First-principles data

DFT-PBE gives gadolinium titanium silicide (GdTiSi2) in Pmn2_1 a shear modulus μ of 67 GPa and an elastic modulus (E) of 167 GPa.
DFT-r2SCAN gives the Ti-Al compound TiAl2 in P6/mmm a shear modulus μ of 59 GPa and an elastic modulus (E) of 151 GPa.
DFT-r2SCAN gives the Cr-Mn-Be compound CrMnBe4 in F-43m a shear modulus μ of 152 GPa and an elastic modulus (E) of 305 GPa.
DFT-r2SCAN predicts that NbNiP in Pnma has a shear modulus μ of 105 GPa and an elastic modulus (E) of 273 GPa.
DFT-r2SCAN gives LiNbB3 in R-3m a shear modulus μ of 59 GPa and an elastic modulus (E) of 142 GPa.
DFT-r2SCAN predicts that the Y-Mg-Al compound YMgAl in Imma has a shear modulus μ of 43 GPa and an elastic modulus (E) of 105 GPa.
DFT-r2SCAN predicts that scandium cobalt carbide (Sc3CoC4) in Immm has a shear modulus μ of 131.9 GPa and an elastic modulus (E) of 322 GPa.
DFT-r2SCAN predicts that YFe2B2 in I4/mmm has a shear modulus μ of 87 GPa and an elastic modulus (E) of 217 GPa.